compound & symmetry & case & theory & remark & result \\
\hline
orthorhombic Gd2ZrO5 & Cmcm & - & hybrid DFT (HSE06) & - & calculated bandgap 5.48 eV \\
monoclinic BaAgCuF6 & C2 & - & r²SCAN+U & - & ΔEf -2.42 eV per atom \\
triclinic C6H12N5NaO5 & P-1 & - & r²SCAN+rVV10 & - & E above hull 233 meV/atom; cohesive energy of the solid 4.40 eV per atom; ρ 1.61 g/cm3 \\
Hf2FeP & P21/m & - & r²SCAN with spin–orbit coupling & - & magnetic anisotropy energy density 2.06 MJ/m³; magnetocrystalline energy 0.85 meV per magnetic atom \\
TlCa2PuCl8 & P2/m & - & r²SCAN+U & - & calculated bandgap 1.91 eV \\
tetragonal La2RhGa8 & P4/mmm & - & DFT (r2SCAN) & - & imaginary part of the interband dielectric function at 0.5 eV 71; imaginary part of the interband dielectric function at 0.75 eV 48; imaginary part of the interband dielectric function at 1 eV 44; imaginary part of the interband dielectric function at 1.25 eV 41; imaginary part of the interband dielectric function at 1.5 eV 36; imaginary part of the interband dielectric function at 2 eV 26 \\
monoclinic CsBi5S8 & C2/m & - & r²SCAN+rVV10 & - & G 15.7 GPa; Young's modulus 41.0 GPa; Poisson's ratio 0.31; ρ 5.94 g/cm3; B 32.8 GPa; universal anisotropy index A^U 1.5 \\
orthorhombic Ba2CuGe2Si & Fmmm & - & DFT (r2SCAN) & - & average Bader volume per Ba atom 28.0 Å^3; average Bader volume per Cu atom 20.3 Å^3; average Bader volume per Ge atom 27.5 Å^3; average Bader volume per Si atom 25.8 Å^3 \\
monoclinic K2La2O(BO3)2 & P21/c & - & DFT (r2SCAN) & - & dE_g/dP 55.1 meV/GPa; calculated volume deformation potential of the band gap aV -4.43 eV; calculated V(∂Eg^dir/∂V) -4.69 eV; B 80.4 GPa \\
Ti6C3ON2 & C2/m & - & DFT (r2SCAN) & - & cell volume per atom 9.8 A^3/atom \\
cubic K2LiEuCl6 & Fm-3m & - & r²SCAN+rVV10 & - & effective density of states in the valence band at 300 K 2.6e+20 cm⁻³; separation of the two highest valence bands in the VBM spin channel 0.00 eV; ΔE to VB top of opposite spin 0.17 eV \\
C26H18N4 & P-1 & - & r²SCAN+rVV10 & - & effective hole mass along a direction 6 degrees from the crystallographic b axis 8.6 m₀; effective hole mass along a direction 5° from the a axis 9.8 m₀ \\
tetragonal Ba2Pt4CuAs3 & P-4m2 & - & DFT (r2SCAN) & - & Ba-site Vzz -2.30 ×10²¹ V/m²; asymmetry parameter of the electric field gradient at Ba 0.73; Ba quadrupolar coupling constant CQ (absolute value) 13.1 MHz; highest Ba NQR frequency 7.12 MHz; Cu-site Vzz 2.22 ×10²¹ V/m²; asymmetry parameter of the electric field gradient at Cu 0.00 \\
CsCl-type LaHg & Pm-3m & - & DFT (r2SCAN) & - & Drude plasma energy ħΩ_p 4.81 eV; rms Fermi velocity ⟨v_F²⟩^(1/2) 4.92 ×10⁵ m/s; resistivity–mean free path product (ρλ) 12.0 ×10⁻¹⁶ Ω m²; spin polarization of the current -11 % \\
tetragonal HfCu4Si2 & P42/mnm & - & DFT (r2SCAN) & metallic, and in good metals electrons carry most of the heat & bulk/shear modulus ratio 2.28; longitudinal elastic wave velocity (vl) 5.42 km s⁻¹; transverse sound velocity 2.85 km s⁻¹; average speed of sound 3.18 km s⁻¹; θD 401 K; κ_min 1.1 W/mK \\
cubic Hf6Fe16Si7 & Fm-3m & - & DFT (r2SCAN) & - & Fermi-level density of states g(EF) in the presence of SOC 0.69 per eV per atom; E_coh (SOC) 5.31 eV per atom \\
hexagonal Y3CoGa3Sn2 & P-62m & 119Sn Mössbauer spectrum & DFT (r2SCAN) & - & Sn Mössbauer isomer shift with respect to CaSnO3 or SnO2 1.87 mm/s; quadrupole splitting (QS) at the Sn site 1.42 mm/s; Sn-site Vzz -17.1 ×10²¹ V/m²; asymmetry parameter of the electric field gradient at Sn 0.00 \\
cubic LaIrP & P213 & - & DFT (r2SCAN) & - & N(EF) 0.43 per eV per atom \\
monoclinic La2Pd2Ge & C2/c & - & DFT (r2SCAN) & - & G 26.2 GPa; Young's modulus 71.5 GPa; Poisson's ratio 0.36; ρ 8.27 g/cm3; B 87.3 GPa; universal anisotropy index A^U 0.80 \\
tetragonal ordered SrAg2Sn1.5Ge0.5 & P-4m2 & - & DFT (r2SCAN) & - & occupation n_4s per Ge atom 1.7; occupied Ge 4s band center relative to the Fermi level -8.00 eV; occupation n_4p per Ge atom 3.1; occupied Ge 4p band center relative to the Fermi level -2.62 eV \\
triclinic CsHgAsO4 & P-1 & - & DFT (r2SCAN) & - & mean net atomic charge of Cs from Bader analysis 0.90 e; mean net atomic charge of Hg from Bader analysis 1.08 e; mean net atomic charge of As from Bader analysis 2.74 e; mean net atomic charge of O from Bader analysis -1.18 e \\
LaAg2Zn & Fm-3m & - & DFT (r2SCAN) & - & occupation n_5d per La atom 2.8; occupied La 5d band center relative to the Fermi level -2.03 eV; occupation n_4f per La atom 0.2; occupied La 4f band center relative to the Fermi level -2.46 eV; occupation n_4d per Ag atom 9.7; occupied Ag 4d band center relative to the Fermi level -5.00 eV \\
orthorhombic Ba2MgIn & Cmcm & - & DFT (r2SCAN) & - & net spin moment 0.14 μB/atom \\
monoclinic Mn5FeO12 & C2/m & - & r²SCAN+U+rVV10 & - & onset of opposite-spin states below the top of the valence band 0.17 eV; CBM offset between the two spin channels 0.20 eV \\